First-principles data

formula	symmetry	case	functional	EA [eV]
tetragonal zinc bromide ZnBr2 (1 1 0) surface	I-42d, #122	8.2 Å thin film	SOGGA	3.80